gaseous Nb(iPr)F4, name: tetrafluoro(isopropyl)niobium; ωB97M-V//ωB97X-D3(BJ) (remark: not checked against measurements); VIE 10.23 eV; adiabatic ionization energy 8.99 eV; vertical electron affinity (VEA) 1.01 eV; adiabatic electron affinity 1.67 eV; first VDE of the corresponding monoanion 2.19 eV
regular Si-O bond near the interface of SiO2-covered polar GaN faces, 1.4 Å into the amorphous SiO2 from interface 2, the N face, (000-1), of GaN against SiO2, total charge 0, reaction: Si-O + H2 → Si-H + H-O; r2SCAN+rVV10 (remark: one path at one site in one model; the bonds that change differ from those named; may include a change elsewhere in the stack; not checked against measurements); IS energy referenced to the separated reactants, neutral site and gas-phase H2 -0.11 eV; ΔETS vs. neutral site + H2(g) 2.88 eV; final-state energy, EFS, with the bare neutral site and H2 in the gas phase as the energy zero 1.64 eV
LaCl3 (10-10) surface, reaction La(OiPr)2* + Cl* + iPrOH(g) → La(OiPr)3* + HCl(g) at a top La atom (originally bonded to 8 Cl), in-plane supercell area: 1.96 nm2; rev-vdW-DF2//r2SCAN+rVV10 (remark: not checked against measurements); reaction energy of the ligand's uptake 0.62 eV
Ir(acac)3(ads) → Ir(CH3C(O)CC(CH3)O)(acac)2(ads) + H(ads) on CH3-precovered Ir(111) (3.7 CH3/nm²), 1.61 nm² cell, acac: acetylacetonate; optB88-vdW//rev-vdW-DF2 (remark: the same calculation in rev-vdW-DF2 missed its lab check on clean surfaces' barriers; any barrier to entering the layer is left out); ETS − E(gas-phase reactant) -1.04 eV
β-Si3N4(0001) slab terminated by 6.0 NH2 and 6.0 NH per square nanometer of surface, O atom (in C6H14O3V; bonded to C and V; accepting an H bond from N; one of 2 alike) of the adsorbed product of the step N-H* + VO(OiPr)3 → N-VO(OiPr)2* + iPrOH, areal coverage of 0.67 per square nanometer; r2SCAN ΔSCF on r2SCAN+rVV10 geometries (remark: not checked against measurements; the product may have lower forms); core-level O 1s binding-energy shift (relative to O bonded to C and V in gaseous VO(OiPr)3) -1.27 eV; initial-state part of the O 1s shift (relative to O bonded to C and V in gaseous VO(OiPr)3) -0.36 eV; final-state (screening) part of the O 1s shift (relative to O bonded to C and V in gaseous VO(OiPr)3) -0.91 eV
amorphous InGaZnO4, Ga atom (bonded to 4 O; 3.28 Å from the defect) at an O vacancy with one H 2.2 Å away (charge -1; as H on metal; the missing O was bonded to 1 Ga and 2 Zn; the metals nearest to the vacant site are Zn at 1.6 Å, Ga at 1.7 Å, Zn at 1.7 Å, Zn at 2.7 Å and Zn at 3.3 Å); DFT-r2SCAN (remark: not checked against measurements; a learned potential made the glass; it may ionize in a larger cell; metals trap two of the electrons, and in HSE06 such forms are almost never as stable as charge +1; without the cell's charged background, about 0.2 eV higher per unit of positive charge; with the core hole its sign may differ); initial-state ΔBE(Ga 1s) vs. the Ga mean in the defect-free film -0.22 eV; initial-state Ga 1s core-level shift (CLS) from the same atom's binding energy in the pristine structure -0.04 eV
dissociation of adsorbed CH3CH2OH into CH3CH2O* and H* on Ru(0001) bearing 1.3 2,4-dimethylpentadienyl per nm², 1.59 nm² cell, dmpd: 2,4-dimethylpentadienyl; rev-vdW-DF2 (remark: not checked against measurements); reaction energy for separately adsorbed reactants and products -0.66 eV
ALD surface step N2H4* + I* → NH2NH* + HI* on Mo(321) with 5.4 nm⁻² of preadsorbed I, periodic surface cell of 1.11 square nanometres; rev-vdW-DF2 (remark: not checked against measurements; the layer rearranges into a higher form than its reference, and a lower one may exist); reaction energy for separately adsorbed reactants and products 1.06 eV
hydroxylated α-cristobalite SiO2(101) (single silanols, 4.9 OH/nm²), band of the Si-O stretch of OH bonded to Si (mixed with the motion of the slab's own bonds; bend of OH bonded to Si; 6 modes per cell) at the reacting site after the step O-SiMe3* + WF6 → O-WF5* + SiMe3F (earlier: SiMe3(NMe2) binds at O-H and loses NMe2 as HNMe2), slab model with a cell area of 1.6 nm²; rev-vdW-DF2 (remark: such values missed their lab check in r2SCAN+rVV10; the product may have lower forms); harmonic vibrational frequency (intensity-weighted average) 943 cm⁻¹
amorphous gallium zinc oxide with an atomic Ga:Zn ratio of 1:1, O atom (bonded to 2 Ga and 1 Zn; 2.80 Å from the defect) at interstitial H (charge -1; as H on metal; nearest metals Zn at 1.6 Å, Zn at 1.6 Å, Ga at 2.7 Å, Ga at 3.0 Å and Ga at 3.4 Å); LAK on r2SCAN geometries (remark: such values missed their lab check; a learned potential made the glass; usually not the lowest form at this charge; includes a lasting rearrangement of the glass); ¹⁷O quadrupole coupling constant (C_Q) 5.76 MHz
a-InGaZnO (In:Ga:Zn = 1:4:1), O atom (neighbours Ga at 1.84 Å (which has 4 O), Ga at 1.87 Å (4 O), Ga at 1.88 Å (4 O); 2.55 Å from the defect) at an O vacancy (charge 0; the missing O was bonded to 3 Ga; nearest metals Ga at 1.4 Å, Ga at 1.7 Å, Ga at 2.4 Å, Ga at 3.5 Å and In at 3.6 Å), 1 eV broadening applied, energy calibrant: measured ZnO peak; r2SCAN with a full core hole (remark: such values missed their lab check; a learned potential made the glass); O K-edge absorption onset at a cross section of 0.25 Mb 533.22 eV; O K-edge XAS centroid (528–548 eV) 538.77 eV; energy position E_max of the only O K-edge XAS maximum 535.4 eV
Al2O3 on SiO2 (both amorphous), O atom (bonded to 2 Si at 1.60 to 1.62 Å with an angle of 125°; 4.2 Å from the defect's centre; 2.8 Å into the amorphous SiO2 from the interface) at an O vacancy (charge 0; 2.9 Å into the amorphous SiO2 from the interface) in a stack; DFT-HSE06 (remark: one small model of the interface); oxygen partial atomic charge (IAO scheme, ground state) -0.92 e
wurtzite AlN, Hf on the Al site next to H in an interstitial position, charge -1, C1 symmetry, local vibrational mode: the highest of 3, mainly a stretch of Hf-H; RPBE at r2SCAN's lattice; harmonic frequency ω 1794 cm⁻¹
hydroxylated m-HfO2(-111) with 2.3 terminal and 2.3 bridging OH per nm², reaction O-H* + SiH3Cl → O-SiH3* + HCl (first ligand exchange), computational cell spanning 1.31 nm^2; transition-state theory on HSE06-D3(BJ)//r2SCAN+rVV10 (remark: r2SCAN+rVV10 missed its lab check on barriers; a higher saddle may lie on the way; a lower path may exist; other bonds change too); base-10 logarithm of the forward reaction rate (s⁻¹ per vacant site) for the gaseous reactant at 1 Torr and 400 °C 2.1; base-10 logarithm of the forward reaction rate constant (s⁻¹) from the adsorbed complex at 100 °C -6.3; base-10 logarithm of the forward reaction rate constant (s⁻¹) from the adsorbed complex at 200 °C -1.8; base-10 logarithm of the forward reaction rate constant (s⁻¹) from the adsorbed complex at 300 °C 1.1; base-10 logarithm of the forward reaction rate constant (s⁻¹) from the adsorbed complex at 400 °C 3.1
the aqueous cleavage of the Al-N bond of Al(OH)2(H2O)-NH2 (a cluster model of AlN) by HBr, 3 further explicit waters, etchant at 1 mol/L, its parts already together, a path on which the metal first binds the new group; r2SCAN-D4/SMD//B3LYP-D4 (remark: this method missed its lab check; the metal has fewer neighbors than in many solids, so may react far more easily than its film; the metal may hold too few waters; ωB97M-V's barriers on metals are below measured ones); Gibbs free energy barrier at 25 °C (largest rise from the reactants or any preceding minimum) 61.0 kJ mol⁻¹; log10 of the Eyring rate constant per bond (s⁻¹) at 25 °C and 1 M preassociated etchant 2.1
Bi ad-cluster of 4 atoms on a freestanding MoS2 sheet one layer thick, lacking one in 16 of its top S atoms, most stable 3D or vertical isomer; r2SCAN+rVV10; smallest Bi-Bi separation within the cluster 2.87 Å; shortest bond length to surface Mo 2.82 Å; qB(cluster) 0.72 e; cluster net spin magnetic moment from Hirshfeld analysis 0.0 Bohr magnetons; binding energy of the cluster to the surface, relative to the free cluster in the same frozen geometry (positive if bound) 3.56 eV
amorphous indium zinc oxide with an atomic In:Zn ratio of 5:1, In atom (bonded to 6 O; 2.58 Å from the defect) at interstitial H (charge -1; as a hydroxyl; nearest metals Zn at 2.4 Å, In at 2.6 Å, In at 2.9 Å, In at 3.0 Å and In at 3.0 Å); HSE06 on r2SCAN geometries (remark: such values missed their lab check, which had only other elements; a learned potential made the glass; the structure isn't a minimum in HSE06; it may ionize in a larger cell; metals trap two of the electrons, and in HSE06 such forms are almost never as stable as charge +1; includes a lasting rearrangement of the glass); QCC C_Q for In-115 199 MHz
Ge-Se bond oxidation in an aqueous medium with H2O2 as the oxidizing agent (GeSe represented by a GeH2(OH)-SeGeH3 cluster), 3 additional explicit water molecules, 1 M etchant, stepwise oxidation, alternative to the lowest pathway found; r2SCAN-D4/SMD//B3LYP-D4 (remark: this method missed its lab check); Gibbs free energy barrier at 25 °C (largest rise from the reactants or any preceding minimum) 74.1 kJ mol⁻¹
dissociation of adsorbed SiH3CH3 into adsorbed SiH2CH3 and adsorbed H on the Si-terminated (111) surface of CoSi2 precovered with 4.0 cyclopentadienyl (Cp) per nm², periodic surface cell of 1.49 square nanometres; r2SCAN+rVV10//rev-vdW-DF2 (remark: the same calculation in rev-vdW-DF2 missed its lab check on clean surfaces' barriers; the layer has a lower arrangement that the search missed; the barrier may be too high, as the path starts above the reactants' lowest state; the saddle is mainly another motion than the bond's breaking); Ea from the adsorbed reactant 1.25 eV; ETS − E(gas-phase reactant) 0.89 eV
O_As near the Al2O3/As-terminated In0.5Ga0.5As(001) interface, 9.4 Å into the In0.5Ga0.5As from interface 2, the lower As-terminated (001) face of In0.5Ga0.5As against Al2O3, at a site bonded to 2 Ga + 2 In; DFT-r2SCAN (remark: one site in one model; one charge is only metastable; the same calculation in HSE06 missed its lab check); ε(+1/0) − E_VBM, In0.5Ga0.5As 0.58 eV; ε(+1/-1) − E_VBM, In0.5Ga0.5As 0.47 eV; ε(0/-1) − E_VBM, In0.5Ga0.5As 0.35 eV
clean Si(111)-(2×2) with adatoms, reaction Si4H10(g) → Si2H5* + Si2H5* (dissociative adsorption; Si2H5 goes to the Si rest atom and Si2H5 to the Si adatom) at an adatom and the nearest rest atom (bare Si and bare Si), 1.54 nm² simulation cell; rev-vdW-DF2//r2SCAN+rVV10 (remark: r2SCAN+rVV10 missed its lab check on barriers); ΔE‡ (from the adsorbed state) 0.34 eV; relative energy of the transition state (zero = separated reactants) -0.21 eV; Ea,rev 2.02 eV; energetic span of the reaction path (largest rise from any state to a later one) 0.34 eV
Mo2C (Pbcn), dissolved Mg, rich limits set by the pure elements or spontaneous vacancies, ignoring other compounds; PBEsol on r2SCAN geometries (remark: the same calculation in r2SCAN missed its lab check); Q (V_Mo mechanism, equilibrium, Mo-rich, from the most stable site) 5.68 eV; equilibrium activation energy for diffusion by the Mo vacancy mechanism, relative to its most stable site (C-rich limit) 5.38 eV
monolayer α-In2Se3-type Ga2SSe2 whose planes run Se, Ga, S, Ga, Se from the bottom, relaxed from a polar seed structure with metal-anion tetrahedra below and octahedra above; DFT (LDA) (remark: not checked against measurements); valence band edge Ev relative to the vacuum above the top surface -6.368 eV; conduction-band minimum (CBM) measured from the upper-surface vacuum level -5.056 eV
isolated Al(ads) on biaxially strained Au(111) (ε = −3%, compressive); transition-state theory on RPBE with r2SCAN+rVV10's prefactor (remark: not checked against measurements; only a scale, as the barrier is under 3 kT); hopping rate per path in the easiest direction at 25 °C 3.1e+11 s⁻¹; hopping rate per path in the easiest direction at 100 °C 5.1e+11 s⁻¹; hopping rate per path in the easiest direction at 250 °C 8.9e+11 s⁻¹; hopping rate per path in the easiest direction at 400 °C 1.2e+12 s⁻¹
amorphous gallium zinc oxide with an atomic Ga:Zn ratio of 1:2, O atom (bonded to 1 Ga and 2 Zn at 1.82 to 1.94 Å), pristine, quenched model 6; r2SCAN with semicore states (remark: such values missed their lab check; a learned potential made the glass); ¹⁷O quadrupole coupling constant (C_Q) 4.68 MHz
RhCl3/purge/SiH3N(CH3)2/purge sequence for thermal RhSi ALD on MnP-structured RhSi(011) with Si termination (cell axes b < a < c), doses: 10 Pa for 2 s then 100 Pa for 10 s, with 5 s purges; a mean-field microkinetic model on rev-vdW-DF2 (worse than guessing on published processes) (remark: this model missed its lab check; growth from the precursor alone may be false; some by-products' volatility is assumed; saturation is unsure, as dense layers rebuild the surface; rests on which adsorbates are assumed to crowd each other; by-products leave only because the model's crowding weakens their binding; a dose's limit may be the assumed depth at some temperatures; near this end, the deposit may be partly another silicide or the metal; near this end, growth may be false, as a reactant would probably just condense); upper temperature limit of the ALD window (scanned from 50 to 400 °C) 100 °C
beta-Ga2O3, Ir on the Ga site, Ga site type: 6 × O at mean 2.00 Å, spin polarization 1 μB at q = +1 and 0 μB at q = 0; DD-r2SCAN; charge-state transition level (0/+) referenced to the VBM 2.94 eV; charge-state transition level (0/+) under the CBM 2.60 eV; vs lab value: Ga2O3 (C2/m): defect level below the conduction band 2.25 eV (single crystal, for Ir, deep donor, Ir3+/Ir4+, Ga(II) site, optical threshold, photoinduced IR absorption)
reaction O2* → 2 O* on Si-terminated Mo3Si(110) precovered with 17.0 O per nm², periodic surface cell of 1.35 square nanometres; rev-vdW-DF2 (remark: this method missed its lab check on clean surfaces' barriers; the layer has a lower arrangement that the search missed; the surface itself rearranges; counts from the reactant's rearranged layer; the search may have missed a lower arrangement of the layer; may include a further rebuilding of the surface; any barrier to entering the layer is left out); ETS − E(gas-phase reactant) -2.51 eV
wurtzite GaN (P63mc, #186), Cd on the Ga site next to Fe on the Ga site, charge 0, spin 2, about C1 symmetry, nucleus: Ga with 4 N at 1.93 to 1.99 Å, 3.17 Å from the atom with the most spin; r2SCAN on HSE06 geometries (remark: the isotropic part lacks core polarization; in a test radical the isotropic part was over 25% off the all-electron value); ⁶⁹Ga isotropic hyperfine coupling 12.2 MHz; ⁶⁹Ga anisotropic hyperfine parameter b (A∥ = a + 2b) 0.52 MHz
GaAlSb2 (P-4m2, #115), Zr on the Ga site, atomically ordered alloy; DFT-HSE06 (remark: spin-orbit coupling matters here, and is left out; less sure for a partly filled d or f shell; this method missed its lab check); charge-state transition level (0/+) referenced to the VBM 0.57 eV; charge-state transition level (0/+) under the CBM 0.52 eV
surface step Ni(CO)4(ads) → Ni(CO)3(ads) + CO(ads) on Ni/Si-terminated NiSi(111) with a preadsorbed CO coverage of 6.9 nm⁻², periodic surface cell of 1.16 square nanometres; optB88-vdW//rev-vdW-DF2 (remark: the same calculation in rev-vdW-DF2 missed its lab check on clean surfaces' barriers; the surface itself rearranges; the layer rearranges into a higher form than its reference, and a lower one may exist; it binds differently on the clean surface; the clean surface's value is doubtful); coverage-induced shift of the transition-state energy from its clean-surface value, both relative to the gas phase 0.69 eV
3C-SiC, vanadium on the C site, 1 × 10²⁰ defects per cm³ in the +1 charge state, 2 unpaired spins each, vanadium displaced to an interstitial-like position next to its vacated site, excluding scattering by free carriers; PBEsol (partly with r2SCAN force constants) + T-matrix and Boltzmann transport (remark: the same calculation in r2SCAN missed its lab check on dopants that give free carriers; leaves out scattering by the defect's spin or reorientation; sensitive to a small gap between the defect's levels); mean rate of pure mass-difference scattering of phonons by defects at 2 THz 0.16 ns⁻¹; mean rate of pure mass-difference scattering of phonons by defects at 3 THz 0.99 ns⁻¹; mean rate of pure mass-difference scattering of phonons by defects at 4 THz 4.2 ns⁻¹; mean rate of pure mass-difference scattering of phonons by defects at 6 THz 55 ns⁻¹; mean rate of pure mass-difference scattering of phonons by defects at 8 THz 89 ns⁻¹; mean rate of pure mass-difference scattering of phonons by defects at 12 THz 42 ns⁻¹